Computed values

At the PBEsol on r²SCAN geometries level, Hf on Pd's site in amorphous Pd80Si20 (mean over sites) (remark: not checked against measurements; a learned potential made the glass; sites were chosen for an easy hop of the host's atom) shows an Em into a neighbouring V_Pd of 0.48 eV.